Simulation summary

PET-OMat-S (machine-learned potential) run on Fe1 Hf3 Se2 Zr3 (space group P31m, no. 157) finished: mean atomic volume = 19 Å^3/atom
r2SCAN run on Fe1 K1 Mo2 O8 (space group P-3m1, no. 164), (10-10) surface, 4.9 Å thick finished: computed electronic band gap = 0.4 eV
SevenNet-l3i5 (machine-learned potential) run on C38-type manganese aluminum germanide, substitutional palladium on the manganese site (Pd_{Mn}), site fraction 1/8 finished: energy of substitution = -0.2 eV
HSEsol run on Pt2 S3 Se1, substitutional tellurium on the sulfur site (Te_{S}) (site 1 of 3) in a sheet, 8.33% Te-doped finished: computed max. energy gap near E_F = 2.247 eV, computed energy separation between the highest filled and lowest empty states = 2.247 eV